Calculated properties

## TiSiO4 (Cmmm)
SevenNet-l3i5 (machine-learned potential) results
shear modulus (Hill average): 134.2 GPa
Young's modulus (Hill average): 335.2 GPa
Poisson's ratio (Hill average): 0.249
longitudinal speed of sound in a polycrystal: 9.834 km/s
transverse speed of sound in a polycrystal: 5.687 km/s
elastic Debye temperature: 892.6 K

## In2AlN3 (P3m1), on the lattice of Ga2AlN3
AM05 results
mean electron effective mass: 0.16 electron masses

## TiSiC2 (R3m)
r2SCAN results
volume: 11.7 Å³ per atom

## zinc-blende GaAs (F-43m), at 2 GPa
HSE06@PBE results
calculated band gap: 1.50 eV
experimental value: GaAs (F-43m) at ambient pressure: band gap 1.4 eV (300 K)

## SrPbF₄ (strontium lead fluoride) (#123)
PBE results
volume: 17.3 Å³ per atom

## TaB₂ (tantalum boride) (#191), in the HfB₂ lattice
r2SCAN results
density of states within about 0.2 eV of the Fermi level: 0.359 states/eV per atom
mean Fermi velocity: 8.341 10⁵ m/s

## HfZr2C3 (P-3m1)
PBE results
density of states within about 0.2 eV of the Fermi level: 0.145 states/eV per atom

## W₂Si₃ (tungsten silicide) (#139), in the W₂Al₃ lattice
PBEsol results
calculated band gap: 0.00 eV